Computed values

1. Ir(111), with a quarter layer of O in fcc hollows (2×2), C atom (bonded to 3 H and Si; one of 3 alike) of intact adsorbed SiMe3(OMe), coverage 0.98 per nm²: RPBE ΔSCF on r²SCAN+rVV10 geometries (remark: its lab check passed, but had no case like this; a bond of the surface opens; the hole is probably overscreened in this small cell) C 1s XPS peak position on a Fermi-referenced binding-energy scale calibrated with one measured line 284.52 eV
2. α-Al2O3, Fe incorporated on the Al sublattice, charge-state-specific ground-state geometry: HSE06 (remark: not checked against measurements) ΔV_rel (q = -1, EF = EV) 6.9 Å3, relaxation volume at charge -1, Fermi level at the bottom of the conduction band -1.3 Å3
3. O-Ru(PhEt)(Et-chd·H)* on a-SiO2 (4.1 OH per nm²), formed by reaction of Ru(PhEt)(Et-chd) with O-H*, H2 adsorbed, lateral cell area: 1.45 nm²: r²SCAN+rVV10 (remark: one patch of a glass that a learned potential made; the precursor's own reaction is doubtful; the slab has a lower form) change in the cell's dipole moment on adsorption (positive if its positive end points outward) -0.01 e Å, zero-point energy correction to the adsorption energy 0.06 eV, ΔS_ads (harmonic, 250 °C, 1 bar) -78 J/(mol K)
4. otherwise H-covered Si(111), band of the symmetric P-H stretch of PH2 bonded to Si (one mode per cell) at the reacting site after the step PH3(g) → PH2* + H* (at two neighbouring top atoms (bare Si and bare Si)), 1.2 nm² cell: PBEsol (remark: not checked against measurements; the product may have lower forms) IIR per cell (E ⊥ surface) 1.9 km/mol
5. gas-phase ligand-exchange reaction SiHCl3 + TiCl4 → SiCl4 + TiHCl3: ωB97X-D3(BJ) molar activation entropy from infinitely separated reactants along the singlet reaction path at 1 bar and 298 K -164.8 J/(mol K), ZPVE term in the enthalpy barrier for the singlet channel with respect to infinitely separated reactants 2.9 kJ/mol
6. gas-phase electron-impact dissociative ionization ZnBrI + e⁻ → I⁺ + ZnBr + 2e⁻: ωB97M-V//ωB97X-D3(BJ) (remark: not checked against measurements) 0 K thermochemical threshold energy 13.49 eV
7. gaseous SiF3(OSiH3), name: trifluoro(siloxy)silane: r²SCAN-D4//ωB97X-D3(BJ) (remark: not checked against measurements; the ion is at best metastable) adiabatic EA -0.31 eV, anion vertical electron detachment energy (VEDE) 2.18 eV
8. amorphous InGaZnO4 (cooled at 270 K/ps), O atom (bonded to 1 In and 2 Ga; 3.63 Å from the defect) at an O vacancy (charge +2; the missing O was bonded to 1 In, 1 Ga and 1 Zn; nearest metals Zn at 1.7 Å, In at 2.1 Å, Ga at 2.9 Å, Zn at 3.2 Å and Zn at 3.5 Å): r2SCAN (remark: not checked against measurements; a learned potential made the glass; includes a lasting rearrangement of the glass; without the cell's charged background, about 0.2 eV higher per unit of positive charge; with the core hole its sign may differ) initial-state O 1s binding energy relative to the average for oxygen in the defect-free film 0.36 eV, initial-state O 1s core-level shift (CLS) from the same atom's binding energy in the pristine structure 0.56 eV
9. the aqueous equilibrium [CrO2(O2)(H2O)] + H2O2 ⇌ [CrO(O2)2(H2O)] + H2O, ligand, in any protonation state: peroxide: LC-ωPBE-D3(BJ)/SMD//B3LYP-D4 with no outer waters (remark: not checked against measurements, and ωB97M-V/SMD's mean absolute error on binding constants is 8.1 log units) log Keq at 25 °C 5.8
10. NH3 on the GaN(0001) surface with 3/4 ML OH and 1/4 ML H2O on the top Ga atoms, adsorbed without dissociation, 0.95/nm²: RPA+rSE@PBEsol//r²SCAN+rVV10 (remark: not checked against measurements; the slab has an unscreened polarization field; the surface is metastable, as it has a lower form; at best metastable, as a reacted form is lower in r2SCAN+rVV10) binding energy to the surface (negative if bound) -0.59 eV
11. amorphous form of Ga2O3, Ga atom (bonded to 4 O at 1.86 to 1.88 Å), pristine, quenched model 4: r2SCAN (remark: such values missed their lab check; a learned potential made the glass) ⁷¹Ga quadrupolar coupling constant C_Q -19.6 MHz, electric field gradient asymmetry parameter 0.58
12. monoclinic HfO2 [No. 14], Mo interstitial: r2SCAN (remark: the spin is unsure; a lower state may be missing) number of unpaired electrons per defect of charge +6 0.0, number of unpaired electrons per defect of charge +5 1, number of unpaired electrons per defect of charge +3 1, number of unpaired electrons per defect of charge +2 2, number of unpaired electrons per defect of charge +1 1, number of unpaired electrons per defect of charge 0 0.0